Simulation summary

r2SCAN ΔSCF on HSE06 geometries gives a Si atom (bonded to 1 H at 1.48 Å and 3 Si at 2.31 to 2.35 Å; bonded to the added H; 2.0 Å into the Si from the interface) at N on Si's site with added H (charge 0; 3.5 Å into the Si from the interface) in a stack of SiO2-on-silicon system with (001) substrate orientation (remark: atoms' shifts narrowly missed their lab check; one small model of the interface; the frozen core made Si's shifts 12% too large in test molecules) a Si 2p BE shift vs. the same atom without the defect of -0.14 eV.